crystal & space group & theory & remark & mixing energy relative to Cd2HgSeTe2 and Cd2HgSeS2 in the Imm2 structure [meV per atom] \\
\hline
Cd2HgSeTeS & #5 & rVV10 & doubtful: it includes the strain energy of another functional's geometry & 6.067 \\